Within LDA (VWN), the ScHfAg4(101) surface in #123 (13.0 Å film) (remark: doubtful: it includes the strain energy of another functional's geometry) is found to have an E_surf of 2.02 J/m².

A neutral Ti-on-W antisite in TiTaWMo in F-43m (32-atom cell, from the pure elements) was studied in r2SCAN meta-GGA, where its formation enthalpy equals 0.03 eV.

Within HISS, the Au2Ag7Ga2(010) surface in #12 (8.0 Å film) (remark: doubtful: it includes the strain energy of another functional's geometry) is found to have an E_surf of 1.09 J/m².

the Hf3CuC(110) surface in #63 (12.6 Å film) was studied in HSE12 (remark: doubtful: it includes the strain energy of another functional's geometry), where its E_surf equals 2.45 J/m².